Computed values

r2SCAN predicts that the neutral Nb_Hf defect (site 1 of 2) in Hf3Ta2NbC6 (No. 2) (24-atom cell, from the pure elements) has an E_f of 1.04 eV. HSE06 gives the neutral Va_Rh defect in Sr3RhN3 (No. 176) (28-atom cell, from the pure elements) (remark: doubtful: it includes the strain energy of another functional's geometry) an E_f of 4.89 eV. HSE06 predicts that the (001) surface of LaRhSn2 (Cmcm) (4.6 Å film) (remark: doubtful: it includes the strain energy of another functional's geometry) has a surface energy per unit area of 1.03 J m⁻². rev-vdW-DF2 gives the Ga_Fe defect (next to 9 Fe and 3 Mn) in MnFe2Co2 (No. 156) (25% Ga) a near-Fermi-level density of states (DOS, window half-width ≈ 0.4 eV) of 1.533 states/eV per atom, a spin polarisation in the vicinity of the Fermi level of -25.84 %, a M_tot per cell of 18.68 μB and a maximum local spin moment of 2.925 μB. r2SCAN+D3(BJ) gives the neutral Va_Sb defect in Sr2ZnNSb (No. 11) (30-atom cell, from the pure elements) (remark: doubtful: it includes the strain energy of another functional's geometry) an E_f of 3.84 eV. PBEsol predicts that Zr2TiGa2 (No. 127) has a net magnetic moment μ of 0.21 μ_B/atom. HSE06 predicts that La substituting for Ca in Ca2Pt3CuGa4 (P-4m2) (1 in 8) has a near-Fermi-level density of states (DOS, window half-width ≈ 0.4 eV) of 0.391 states/eV per atom. HSE06 predicts that a (11-20)-oriented ErTlSe2 surface (No. 166) (4.1 Å film) has a net magnetic moment μ of 0.75 μ_B/atom. PBEsol gives a (001)-cut slab of Sc3Ir2Ga4 (about 14 Å thick (on the ordered crystal's own axes)) a near-Fermi-level density of states (DOS, window half-width ≈ 0.2 eV) of 0.577 states/eV per atom. PBEsol+SOC predicts that a (11-20)-oriented KGdS2 surface (No. 166) (4.0 Å film) has a net magnetic moment μ of 1.74 μ_B/atom. r2SCAN+D3(BJ) gives a 2D form of LiCN4H2O (No. 2) (1 layer) a conduction band minimum below the vacuum level of 1.36 eV. PET-OMat-S (machine-learned potential) predicts that a (110)-oriented Hf3Mn2Ag surface (No. 123) (6.6 Å film) has a surface energy per unit area of 1.83 J m⁻². MACE-MPA-0 (machine-learned potential) predicts that Sn2Ge4Te5S (No. 6) has a K0 of 16 GPa. BEEF-vdW predicts that the W_Zn defect in chalcopyrite ZnSiAs2 (1 in 10) (remark: doubtful) has a calculated maximum bandgap in the neighbourhood of the Fermi energy of 0.435 eV. As measured, undoped ZnSiAs2 (chalcopyrite, I-42d) has a band gap of 1.7 eV (298 K). PET-OMat-S (machine-learned potential) gives the neutral Va_Si defect (next to 2 Mo, 5 Si and 3 Ta) in TaNb2Mo2Si10 (No. 69) (45-atom cell, from the pure elements) an E_f of 2.77 eV. r2SCAN predicts that the C_N defect (next to 1 Al and 3 Ga) in InGa5Al2N8 (No. 115) (1 in 16) has an energy of substitution of 3.90 eV. r2SCAN gives VCoPtPd (I-4m2) (remark: doubtful) a cell length a of 3.802 Å and a cell length c of 7.595 Å. PBEsol predicts that the (100) surface of LaIrRhAs2 (P4/nmm) (8.6 Å film) has a surface energy per unit area of 1.17 J m⁻². PBEsol gives LaNbSi3 (P63/mmc) a K0 of 124 GPa. HSE06 gives the Hf_Y defect in YScSb2 (No. 166) (1 in 7) a near-Fermi-level density of states (DOS, window half-width ≈ 0.4 eV) of 0.148 states/eV per atom. PET-OMAD-S (machine-learned potential) predicts that ZnCd2Hg2Se2Te3 (No. 8) has a K0 of 45 GPa. SOGGA predicts that a neutral P vacancy in HfCoP (Pnma) (24-atom cell, from the pure elements) (remark: doubtful: it includes the strain energy of another functional's geometry) has an E_f of 5.05 eV. PBEsol gives a (001)-oriented Ir4Al surface (No. 87) (9.6 Å film) a surface energy per unit area of 3.09 J m⁻². PBEsol predicts that YRu2GeP (No. 107) has a near-Fermi-level density of states (DOS, window half-width ≈ 0.4 eV) of 0.388 states/eV per atom.